Simulation summary

Q: What does r2SCAN+rVV10 give for one Kr atom in a-SiOCN containing 11 at.% H (Si40O40N18C10H14 cell) (at rest in the deepest energy well of a single cell, centered 2.8 Å from the closest atom of the undisturbed matrix, with a closest contact of 2.80 Å between Kr and H) (remark: the glass is a bond-switching model)?
A: The atoms-in-molecules (AIM) charge on krypton is 0.01 e, the largest shift in position of a host atom is 0.06 Å and the energy cost of deforming the glass is 0.00 eV.